Computed values

Calculations on the (100) surface of Pb5Se2Te3 (I4/mmm) (4.5 Å film) with mBEEF yield an electron affinity of 3.58 eV.

With r2SCAN+D3(BJ)-ATM, we obtain for the TiSiSb(100) surface (P4/nmm) (slab thickness = 7.2 Å) a density of states within about 0.2 eV of the Fermi level of 0.641 states/eV per atom.

Calculations on the (11-20) surface of RbCrSe2 (R-3m) (5.7 Å film) with mBEEF (remark: doubtful: it includes the strain energy of another functional's geometry) yield a surface energy of 0.43 J/m2.

Calculations on an isolated sheet of tin ditelluride (R-3m) (1L) with HSE06+D3(BJ) yield a work function of 5.14 eV.